Simulation summary

Calculations on NaMgSb (P4/nmm) with PBEsol yield a bulk modulus of 29 GPa. Calculations on Al₄AsP₃ (P4̄3m) with LDA yield a bulk modulus of 87 GPa. With PBEsol, we obtain for barium zirconium trisulfide (Pnma) (at the lattice parameters of BaZrSe₃) a bulk modulus of 29 GPa. With PET-OMat-S (machine-learned potential), we obtain for HfTa3Si4 (Pmm2) a bulk modulus of 158 GPa. With EAM (force field), we obtain for CoAg2Cu (Pmm2) a bulk modulus of 127 GPa. With PBEsol, we obtain for Mg₃ZnSe₄ (P4̄3m) (at the lattice parameters of ZnCd₃Se₄) a bulk modulus of 41 GPa. With MACE-MPA-0 (machine-learned potential), we obtain for TiNbRu2 (Fm-3m) a bulk modulus of 202 GPa. Calculations on In₂Al₅P₂As₅ (R3m) with PET-MAD-S 1.6 (machine-learned potential) yield a bulk modulus of 67 GPa.